DFT results

Formula	Space group	Case	Method	Remark	Result
RhCu5	P4/mmm	-	TM	-	DOS near EF (about ±0.2 eV) 0.678 states/eV per atom
Cd4SnSe5	I4/mmm	uniaxial [110] strain of +1%	r²SCAN	without LO-TO splitting	highest optical phonon frequency at Γ 166 cm-1
ZnTa2O6 (zinc tantalate)	Imm2	-	GGA-PBEsol	-	compression modulus 185 GPa
BaSrCu2S2F2	P4mm	strained +2.4% in shear between [110] and [001]	BEEF-vdW	-	strain-induced change in total energy 1.049 meV/atom; stress in shear 0.751 GPa